Simulation summary

Within PET-OMat-S (machine-learned potential), Zr15Ti (space group Pm-3m) is found to have a volume of 23 Å³/atom.